First-principles data

Q: What does HSE06 give for a nitrogen–aluminum divacancy (VN–VAl) in AlN (charge -1, spin 1/2, about Cs symmetry, nucleus: Al with 4 N at 1.85 to 1.91 Å, 3.03 Å from the atom with the most spin, mean of 2 alike) (remark: the isotropic part lacks core polarization)?
A: The isotropic ²⁷Al hyperfine coupling a is 11.1 MHz and the axial ²⁷Al hyperfine coupling b (A∥ = a + 2b) is 0.94 MHz.

Q: What does PBEsol on HSE06 geometries give for the N-N pair (NO–NO) in sapphire (Al₂O₃) (charge -1, spin 1/2, about C1 symmetry, nucleus: Al with 5 O at 1.86 to 2.01 Å and 1 N at 1.87 Å, 1.87 Å from the atom with the most spin) (remark: the isotropic part lacks core polarization)?
A: The isotropic ²⁷Al hyperfine coupling a is -14.4 MHz and the axial ²⁷Al hyperfine coupling b (A∥ = a + 2b) is 1.11 MHz.

Q: What does HSE06 give for the F-Al pair (Fᵢ–Al_{Hf}) in monoclinic HfO₂ [#14] (charge -1, spin 1/2, about C1 symmetry, nucleus: Al with 5 O at 1.83 to 2.13 Å, part of the defect, 3.58 Å from the atom with the most spin) (remark: this charge is never the stable one; the isotropic part lacks core polarization)?
A: The isotropic ²⁷Al hyperfine coupling a is -0.17 MHz and the axial ²⁷Al hyperfine coupling b (A∥ = a + 2b) is 0.32 MHz.